Q: What does DFT (r2SCAN) give for monoclinic As1 Bi1 Lu2 O8 (C2) (+2.4% biaxial strain in the (001) plane)?
A: The static refractive index n(0) averaged over directions is 2.143.

Q: What does hybrid DFT (HSE06) give for monoclinic Li2 S5 Sr2 Th1 (C2/m)?
A: The average volume per atom is 23.2 Å^3/atom.

Q: What does DFT (PBEsol) give for Sc2HfNbGe2 (P-4m2)?
A: The formation energy per atom is -0.69 eV atom⁻¹.

Q: What does DFT (PBEsol) give for trigonal Cd1 Cl6 In1 Tl1 (P312)?
A: The average volume per atom is 29.6 Å^3/atom.

Task: estimate the SevenNet-0 (machine-learned potential) result for trigonal C2 Ti1 V3 (P3m1).
Answer: average volume per atom 11.6 Å^3/atom

Task: estimate the DFT (r2SCAN) result for monoclinic Ba1 Nb2 O6 (C2/m) (-0.8% uniaxial strain along [001]).
Answer: minimum optical phonon frequency ω_min at the Γ point (imaginary modes negative) 83.20 cm⁻¹

Task: estimate the hybrid DFT (HSE06) result for TiNH (F-43m) (+3% shear strain between [001] and [110]).
Answer: nearest-neighbor distance averaged over all atoms 1.942 Å, min. Ti–1NN distance 1.937 Å and maximum first-shell Ti–neighbour separation r_max 2.143 Å

Q: What does DFT (r2SCAN) give for orthorhombic Al4 As1 N1 P2 (Pmm2) (-0.5% uniaxial strain along [001])?
A: The maximum first-shell As–neighbour separation r_max is 2.394 Å.